DFT results

Li3BO in No. 166 by DFT (r2SCAN) => formation enthalpy -1.25 eV per atom
Fe2Co3Al in I4/mmm by DFT (r2SCAN) => formation enthalpy -0.34 eV per atom
CaRe4BeB3 in No. 3 by DFT (r2SCAN) => formation enthalpy -0.25 eV per atom
LiSr6Y2O9 in P-31m by DFT (r2SCAN) => formation enthalpy -2.97 eV per atom
Au3NbTe4 in No. 164 by r²SCAN+rVV10 => formation enthalpy 0.04 eV per atom
LuNiAs in No. 216 by DFT (r2SCAN) => formation enthalpy -1.01 eV per atom
AuSi2AsP2 in No. 36 by HSEsol => formation enthalpy -0.14 eV per atom
Ge2Te3 in No. 1 by r²SCAN+rVV10 => formation enthalpy -0.04 eV per atom
LiNi4H5 in I4/m by DFT (r2SCAN) => formation enthalpy -0.11 eV per atom
BaSrCuO3 in No. 44 by r²SCAN+U => formation enthalpy -2.28 eV per atom
HfCu3 in Fm-3m by DFT (r2SCAN) => formation enthalpy -0.09 eV per atom
silver metasilicate in No. 14 by DFT (r2SCAN) => formation enthalpy -1.56 eV per atom